Formula & System & Theory & Remark & Base-10 logarithm of the uptake rate on Ru(0001) relative to HfO2 at 150 °C \\
\hline
bare Ru(0001) versus amorphous HfO2 with 6.7 OH per nm² & initial uptake of HfI4 after the inhibitor trimethoxy(propyl)silane (100 Pa; a full layer wherever it stays), precursor at 10 Pa & transition-state theory on optB88-vdW//r2SCAN+rVV10 (no better than guessing on published processes) & r2SCAN+rVV10 missed its lab check on sticking probabilities; first steps on ideal surfaces, not a film's selectivity; one patch of a glass that a learned potential made; this approach missed its lab check on selectivity; uptake on Ru(0001) is rough & 10.8 \\